DFT results

Within rev-vdW-DF2, Mo(acac)3(ads) on Mo(110) at a precoverage of 9.1 H nm⁻² (1.75 nm² cell, acac: acetylacetonate) is found to have a shortest Mo(adsorbate)–Mo(surface) bond length of 2.63 Å, a shortest interfacial C–Mo bond, adsorbate C to surface Mo of 2.31 Å, a shortest interfacial O–Mo bond, adsorbate O to surface Mo of 2.08 Å, a longest carbon-carbon bond length in the adsorbate of 1.53 Å, a longest intra-adsorbate C-O bond length of 1.40 Å and a longest intra-adsorbate Mo-O bond length of 2.16 Å.